Simulation summary

TASK gives a regular As–As bond with a single additional S atom, near the Al$_{2}$O$_{3}$/As-terminated In$_{0.5}$Ga$_{0.5}$As(001) interface (1.2 Å inside the In$_{0.5}$Ga$_{0.5}$As from interface 1, where its top As-terminated (001) surface meets Al$_{2}$O$_{3}$) (remark: one site in one model; one charge is only metastable; the passivant doesn't stay bonded at the defect; includes a wider rearrangement of the stack; the same calculation in HSE06 missed its lab check) an ε(+2/+1) − E$_{VBM}$, In$_{0.5}$Ga$_{0.5}$As of -0.30 eV and an ε(0/-1) − E$_{VBM}$, In$_{0.5}$Ga$_{0.5}$As of 1.05 eV.

r2SCAN gives a P vacancy with added F near the interface of pseudomorphic In0.5Ga0.5As on InP(001) (2.3 Å into the InP from interface 1) (remark: one site in one model; one charge is only metastable; includes a wider rearrangement of the stack; the same calculation in HSE06 missed its lab check) an ε(+1/0) − E$_{VBM}$, In$_{0.5}$Ga$_{0.5}$As of -0.26 eV.